compound; case; method; remark; result
the gas-phase reaction [LaI3]2 → 2 LaI3; -; CCSD(T)//PBE0-D3(BJ); not checked against measurements; dissociation enthalpy at 298 K 209.4 kJ/mol
clean Si(001)-(2×1) apart from the reaction site; "reaction Ge2H5* → GeH2* + GeH3* (decomposition of an adsorbed fragment; the group's GeH3 moves to a surface Si atom that is bonded to its site, and its Ge atom bonds to a surface Si atom that is bonded to its site) at neighbouring atoms of two dimers in one row (Si-Ge2H5 and Si-H), 2.36 nm² supercell"; RPBE//r2SCAN+rVV10; "not checked against measurements; a state with two lone dangling bonds may have a lower, spin-polarized form"; reaction energy 0.17 eV
a bilayer of GaSe-type In2SSe (Se-In-In-S from the bottom) on InSe in AbbA BaaB stacking; sites lettered from the bottom, anions in capitals, strained to a common lattice; rev-vdW-DF2; not checked against measurements; "electrostatic potential step (vacuum above minus below) -231.0 mV; interlayer shear mode of rigid layers 11.9 cm-1; interlayer breathing mode of rigid layers 24.6 cm-1"
gas-phase reaction Al(CH3CH(CH3)O)(N(CH3)2)2 → AlH(N(CH3)2)2 + CH3C(CH3)O; -; ωB97M-V//PBE0-D3(BJ); not checked against measurements; reaction enthalpy at 298 K 173.0 kJ/mol